DFT results

bcc Mo Σ3(110) twist GB with Si solute, substituted for Mo, areal solute concentration 1.19 atoms/nm²; r²SCAN + Landauer transport (remark: this method missed its lab check on pure metals' clean boundaries; may not be converged); segregation-induced change in GB specific resistance: 0.123 fΩ m²; area-normalized resistance: 0.883 fΩ m²; mean electron reflectance: 50.5 %; areal Landauer conductance: 0.5723 ×10¹⁵ S/m²
hexagonal NbB2, (11-20)-oriented single crystal, current in the (11-20) plane at 90° to [0001], completely diffuse boundary scattering at the surfaces; r²SCAN + a Boltzmann size-effect model (remark: not checked against measurements; its bulk resistivity comes from a calculation that missed its lab check); 295 K resistivity of a square nanowire, 5 nm × 5 nm cross-section: 22.2 uOhm cm; 295 K resistivity of a square nanowire, 10 nm × 10 nm cross-section: 15.9 uOhm cm; 295 K resistivity of a square nanowire, 20 nm × 20 nm cross-section: 12.7 uOhm cm
4H-SiC in P6_3mc, chromium at the silicon position, 4H polytype, charge 0, spin 1, on the quasi-cubic site of Si, about C3v symmetry, nucleus: C with 3 Si at 1.88 Å and 1 Cr at 1.97 Å, 1.97 Å from the atom with the most spin; r²SCAN on HSE06 geometries (remark: in a test radical the isotropic part was over 25% off the all-electron value); ¹³C Fermi contact term a: -18.1 MHz; dipolar part of the ¹³C hyperfine interaction, (A∥ − A_iso)/2: -0.58 MHz
the gas-phase dissociative ionization e⁻ + SnFCl2 → SnCl2 + F⁺ + 2 e⁻; CCSD(T)//ωB97X-D3(BJ) (remark: not checked against measurements); reaction threshold energy from thermochemistry at 0 K: 20.19 eV